First-principles data

Q: What does r2SCAN give for the polar Pca2₁ phase of HfO2 with 3.12 cat.% Gd and 3.12 cat.% Ta (zero external stress, random alloy modelled by one Hf30GdTaO64 SQS) (remark: not checked against measurements)?
A: The Hill average of the bulk modulus, KH is 216 GPa and the isotropic aggregate shear modulus, (GV + GR)/2 is 115 GPa.

Q: What does r2SCAN+rVV10 give for tetragonal (P42/nmc) HfO2 with Y on 12.5% of the cation sites and compensating vacancies on 3.12% of the O sites, with the dopants filling adjacent cation planes in turn, normal to the polar phase's a axis (fully relaxed Hf28Y4O62 supercell) (remark: not checked against measurements; the tetragonal cell is distorted, and is tetragonal only on average)?
A: The Hill average of the bulk modulus, KH is 214 GPa and the isotropic aggregate shear modulus, (GV + GR)/2 is 87 GPa.

Task: estimate the HSE06 result for Al,Ga-codoped polar orthorhombic (Pca2_1) Hf0.5Zr0.5O2 with Al on 3.12% and Ga on 3.12% of the cation sites and compensating vacancies on 1.56% of the O sites (zero external stress, random alloy modelled by one Hf15Zr15AlGaO63 SQS) (remark: not checked against measurements).
Answer: Hill average of the bulk modulus, KH 195 GPa and isotropic aggregate shear modulus, (GV + GR)/2 91 GPa

Q: What does LDA give for polar orthorhombic (Pca21) Hf0.5Zr0.5O2 with Lu on 6.25% of the cation sites and compensating vacancies on 1.56% of the O sites (stress-free, one quasi-random Hf15Zr15Lu2O63 cell) (remark: not checked against measurements)?
A: The Hill average of the bulk modulus, KH is 228 GPa and the isotropic aggregate shear modulus, (GV + GR)/2 is 107 GPa.

Q: What does HSE06 give for vacancy-compensated Mg-doped Pca2₁ Hf0.5Zr0.5O2, Mg on 6.25% of cation sites and vacancies on 3.12% of O sites (zero external stress, random alloy modelled by one Hf15Zr15Mg2O62 SQS) (remark: not checked against measurements)?
A: The Hill average of the bulk modulus, KH is 205 GPa and the isotropic aggregate shear modulus, (GV + GR)/2 is 99 GPa.

Task: estimate the PBEsol result for polar orthorhombic (Pca21) HfO2 with Ti on 25% of the cation sites (zero external stress, random alloy modelled by one Hf24Ti8O64 SQS) (remark: not checked against measurements).
Answer: Hill average of the bulk modulus, KH 170 GPa and isotropic aggregate shear modulus, (GV + GR)/2 99 GPa

Q: What does HSE06 give for vacancy-compensated Er-doped Pca2₁ Hf0.5Zr0.5O2, Er on 6.25% of cation sites and vacancies on 1.56% of O sites (zero external stress, random alloy modelled by one Hf15Zr15Er2O63 SQS) (remark: not checked against measurements)?
A: The Hill average of the bulk modulus, KH is 209 GPa and the isotropic aggregate shear modulus, (GV + GR)/2 is 104 GPa.

Task: estimate the r2SCAN+rVV10 result for polar orthorhombic ZrO2 (space group Pca2_1) with compensating V_O on 1.56% of O sites and Y on 6.25% of cation sites, the dopants filling adjacent cation planes normal to the b axis in turn (fully relaxed Zr30Y2O63 supercell) (remark: not checked against measurements).
Answer: Hill average of the bulk modulus, KH 203 GPa and isotropic aggregate shear modulus, (GV + GR)/2 100 GPa

Task: estimate the r2SCAN+rVV10 result for monoclinic HfO2, space group P21/c, with In on 6.25% and Nb on 6.25% of cation sites (zero external stress, random alloy modelled by one Hf28In2Nb2O64 SQS) (remark: not checked against measurements).
Answer: Hill average of the bulk modulus, KH 184 GPa and isotropic aggregate shear modulus, (GV + GR)/2 99 GPa

Task: estimate the r2SCAN+rVV10 result for o-ZrO2 (Pca21) with 6.25 cation % Sr filled layer by layer into adjacent cation planes stacked along [001] and compensating vacancies at 3.12% of the O positions (fully relaxed Zr30Sr2O62 supercell) (remark: not checked against measurements).
Answer: Hill average of the bulk modulus, KH 199 GPa and isotropic aggregate shear modulus, (GV + GR)/2 90 GPa

Task: estimate the LDA result for the polar Pca2₁ phase of Hf0.5Zr0.5O2 with 3.12 cat.% Sc and 3.12 cat.% P (zero external stress, random alloy modelled by one Hf15Zr15ScPO64 SQS) (remark: not checked against measurements).
Answer: Hill average of the bulk modulus, KH 216 GPa and isotropic aggregate shear modulus, (GV + GR)/2 104 GPa

Task: estimate the HSE06 result for Y,Si-codoped polar orthorhombic (Pca2_1) HfO2 with Y on 12.5% and Si on 6.25% of the cation sites and compensating vacancies on 3.12% of the O sites (zero external stress, random alloy modelled by one Hf26Y4Si2O62 SQS) (remark: not checked against measurements; the polar phase is strongly distorted).
Answer: Hill average of the bulk modulus, KH 140 GPa and isotropic aggregate shear modulus, (GV + GR)/2 69 GPa

Q: What does r2SCAN give for vacancy-compensated Sb-doped Pca2₁ ZrO2, Sb on 6.25% of cation sites and vacancies on 1.56% of O sites (zero external stress, random alloy modelled by one Zr30Sb2O63 SQS) (remark: not checked against measurements)?
A: The Hill average of the bulk modulus, KH is 188 GPa and the isotropic aggregate shear modulus, (GV + GR)/2 is 97 GPa.

Task: estimate the r2SCAN+rVV10 result for the polar Pca2₁ phase of HfO2 with 12.5 cat.% Ga and 12.5 cat.% Ta (zero external stress, random alloy modelled by one Hf24Ga4Ta4O64 SQS) (remark: not checked against measurements; uncertain, as one strain is very soft).
Answer: Hill average of the bulk modulus, KH 175 GPa and isotropic aggregate shear modulus, (GV + GR)/2 99 GPa

Q: What does PBEsol give for polar orthorhombic (Pca21) ZrO2 with Ga on 6.25% of the cation sites and compensating vacancies on 1.56% of the O sites (stress-free, one quasi-random Zr30Ga2O63 cell) (remark: not checked against measurements)?
A: The Hill average of the bulk modulus, KH is 194 GPa and the isotropic aggregate shear modulus, (GV + GR)/2 is 85 GPa.

Q: What does r2SCAN+rVV10 give for Mo-doped t-HfO2 (P42/nmc) with 12.5% of cation sites substituted and 6.25% of cation sites vacant for charge compensation (zero external stress, random alloy modelled by one Hf26Mo4O64 SQS) (remark: not checked against measurements; the tetragonal cell is distorted, and is tetragonal only on average)?
A: The Hill average of the bulk modulus, KH is 164 GPa and the isotropic aggregate shear modulus, (GV + GR)/2 is 59 GPa.

Q: What does r2SCAN+rVV10 give for ZrO2 in the tetragonal P42/nmc phase with 6.25% strontium and 6.25% molybdenum substitution on the cation sublattice (zero external stress, random alloy modelled by one Zr28Sr2Mo2O64 SQS) (remark: not checked against measurements)?
A: The Hill average of the bulk modulus, KH is 181 GPa and the isotropic aggregate shear modulus, (GV + GR)/2 is 53 GPa.

Q: What does PBEsol give for polar orthorhombic (Pca21) Hf0.5Zr0.5O2 with Lu on 12.5% of the cation sites and Nb on 12.5% of the cation sites (stress-free, one quasi-random Hf12Zr12Lu4Nb4O64 cell) (remark: not checked against measurements)?
A: The Hill average of the bulk modulus, KH is 198 GPa and the isotropic aggregate shear modulus, (GV + GR)/2 is 102 GPa.

Q: What does LDA give for vacancy-compensated Tm-doped Pca2₁ ZrO2, Tm on 18.8% of cation sites and vacancies on 4.69% of O sites (zero external stress, random alloy modelled by one Zr26Tm6O61 SQS) (remark: not checked against measurements; the polar phase is strongly distorted)?
A: The Hill average of the bulk modulus, KH is 210 GPa and the isotropic aggregate shear modulus, (GV + GR)/2 is 85 GPa.

Q: What does LDA give for Y,Gd-codoped polar orthorhombic (Pca2_1) HfO2 with Y on 3.12% and Gd on 3.12% of the cation sites and compensating vacancies on 1.56% of the O sites (zero external stress, random alloy modelled by one Hf30YGdO63 SQS) (remark: not checked against measurements)?
A: The Hill average of the bulk modulus, KH is 228 GPa and the isotropic aggregate shear modulus, (GV + GR)/2 is 110 GPa.

Task: estimate the r2SCAN result for polar orthorhombic (Pca21) ZrO2 with La on 12.5% of the cation sites, Ce on 6.25% of the cation sites and compensating vacancies on 3.12% of the O sites (stress-free, one quasi-random Zr26La4Ce2O62 cell) (remark: not checked against measurements; the polar phase is strongly distorted).
Answer: Hill average of the bulk modulus, KH 190 GPa and isotropic aggregate shear modulus, (GV + GR)/2 81 GPa

Q: What does LDA give for vacancy-compensated B-doped Pca2₁ ZrO2, B on 6.25% of cation sites and vacancies on 1.56% of O sites (zero external stress, random alloy modelled by one Zr30B2O63 SQS) (remark: not checked against measurements)?
A: The Hill average of the bulk modulus, KH is 210 GPa and the isotropic aggregate shear modulus, (GV + GR)/2 is 93 GPa.

Task: estimate the r2SCAN+rVV10 result for P21/c-phase ZrO2 with 12.5% of cation sites La, 6.25% of cation sites Ge and 3.12% of O sites vacant to compensate charge (zero external stress, random alloy modelled by one Zr26La4Ge2O62 SQS) (remark: not checked against measurements).
Answer: Hill average of the bulk modulus, KH 135 GPa and isotropic aggregate shear modulus, (GV + GR)/2 77 GPa

Task: estimate the LDA result for polar orthorhombic (Pca21) ZrO2 with Ti on 9.38% of the cation sites (zero external stress, random alloy modelled by one Zr29Ti3O64 SQS) (remark: not checked against measurements).
Answer: Hill average of the bulk modulus, KH 190 GPa and isotropic aggregate shear modulus, (GV + GR)/2 104 GPa

Task: estimate the HSE06 result for polar orthorhombic (Pca21) ZrO2 with Gd on 6.25% of the cation sites and compensating vacancies on 1.56% of the O sites (stress-free, one quasi-random Zr30Gd2O63 cell) (remark: not checked against measurements).
Answer: Hill average of the bulk modulus, KH 207 GPa and isotropic aggregate shear modulus, (GV + GR)/2 98 GPa

Q: What does PBEsol give for polar orthorhombic (Pca21) ZrO2 with Ni on 3.12% of the cation sites and compensating vacancies on 1.56% of the O sites (stress-free, one quasi-random Zr31NiO63 cell) (remark: not checked against measurements)?
A: The Hill average of the bulk modulus, KH is 201 GPa and the isotropic aggregate shear modulus, (GV + GR)/2 is 96 GPa.

Q: What does r2SCAN+rVV10 give for monoclinic (P21/c) ZrO2 where La occupies 3.12% of the cation sites and F occupies 1.56% of the anion sites (zero external stress, random alloy modelled by one Zr31LaO63F SQS) (remark: not checked against measurements)?
A: The Hill average of the bulk modulus, KH is 158 GPa and the isotropic aggregate shear modulus, (GV + GR)/2 is 88 GPa.

Task: estimate the r2SCAN result for vacancy-compensated Sb-doped Pca2₁ Hf0.5Zr0.5O2, Sb on 18.8% of cation sites and vacancies on 4.69% of O sites (zero external stress, random alloy modelled by one Hf13Zr13Sb6O61 SQS) (remark: not checked against measurements; uncertain, as one strain is very soft).
Answer: Hill average of the bulk modulus, KH 152 GPa and isotropic aggregate shear modulus, (GV + GR)/2 79 GPa

Task: estimate the r2SCAN+rVV10 result for tetragonal P42/nmc Hf0.5Zr0.5O2 with Yb substituting 6.25% of the cation sites and charge-compensating vacancies on 1.56% of the O sites (zero external stress, random alloy modelled by one Hf15Zr15Yb2O63 SQS) (remark: not checked against measurements).
Answer: Hill average of the bulk modulus, KH 200 GPa and isotropic aggregate shear modulus, (GV + GR)/2 73 GPa

Task: estimate the PBEsol result for Pca21-phase HfO2 with Ta on 12.5% and vacancies on 3.12% of the cation sites, the vacancies compensating the dopant charge (zero external stress, random alloy modelled by one Hf27Ta4O64 SQS) (remark: not checked against measurements).
Answer: Hill average of the bulk modulus, KH 199 GPa and isotropic aggregate shear modulus, (GV + GR)/2 106 GPa

Task: estimate the r2SCAN+rVV10 result for monoclinic (P21/c) HfO2 with Y on 6.25% of the cation sites and Nb on 6.25% of the cation sites (stress-free, one quasi-random Hf28Y2Nb2O64 cell) (remark: not checked against measurements).
Answer: Hill average of the bulk modulus, KH 181 GPa and isotropic aggregate shear modulus, (GV + GR)/2 99 GPa

Q: What does PBEsol give for polar orthorhombic (Pca21) HfO2 with Ti on 6.25% of the cation sites (zero external stress, random alloy modelled by one Hf30Ti2O64 SQS) (remark: not checked against measurements)?
A: The Hill average of the bulk modulus, KH is 207 GPa and the isotropic aggregate shear modulus, (GV + GR)/2 is 110 GPa.